Computed values

According to optB86b-vdW, two α-In<sub>2</sub>Se<sub>3</sub>-type In<sub>2</sub>S<sub>3</sub> layers, the upper one fourfold side up and the lower one fourfold side down, sliding from AbBcA BaCcB to AbBcA CbAaC stacking (-4% equibiaxial strain, bottom-up stacking notation, uppercase anions) (remark: not checked against measurements; a layer's own planes slip at some shifts, so it may keep its form only by symmetry) has a lattice const. (fixed to the 1L value at this strain) of 3.727 Å, a change in the electrostatic potential discontinuity, top-side minus bottom-side vacuum of -22.1 mV and a half the magnitude of the change in 2D out-of-plane polarization on switching of 0.098 pC/m.